Task: estimate the r²SCAN with HSE06 band edges result for palladium at an interstitial site in sapphire (aluminum oxide) (remark: a further charge may be stable; a lower state may be missing; the guest may have taken a host atom's site).
Answer: highest stable charge 4 e

Task: estimate the PBEsol on r²SCAN geometries result for the model's 7 O atoms bonded to two Hf and one Ru in the amorphous HfO2 in a stack of amorphous HfO2 MIM capacitor with Ru(0001) electrodes (remark: atoms' shifts narrowly missed their lab check; one small model of the interface; the stack has a lower, rebuilt form; the shift's zero is unsure by a few tenths of an eV).
Answer: mean initial-state O 1s binding-energy shift (relative to the mean line 3 to 5.5 Å from the metal in the amorphous HfO2) 0.43 eV, lowest initial-state O 1s binding-energy shift (relative to the mean line 3 to 5.5 Å from the metal in the amorphous HfO2) 0.25 eV and highest initial-state O 1s binding-energy shift (relative to the mean line 3 to 5.5 Å from the metal in the amorphous HfO2) 0.98 eV

Task: estimate the r²SCAN ΔSCF on r²SCAN+rVV10 geometries result for an O atom (in C9H10O3Ru; bonded to C and Ru) of reacted tricarbonyl(2,3-dimethylbutadiene)ruthenium (split into C8H10O2Ru (on Ru) and CO (on Ru)) on clean (0001) surface of ruthenium (coverage 0.99 per nm²) (remark: its lab check passed, but had no case like this; other products may be lower).
Answer: core-level O 1s binding energy (from the Fermi level, calibrated to one measured line) 530.56 eV

Task: estimate the HSE06 on r²SCAN geometries result for a Ga atom (bonded to 4 O at 1.80 to 1.90 Å) (the lower in coupling of 2 such) in amorphous InGaZnO4 cooled from the melt at 3 K/ps (defect-free, quenched sample 1) (remark: such values missed their lab check; a learned potential made the glass).
Answer: quadrupole coupling C_Q of ⁷¹Ga 14.3 MHz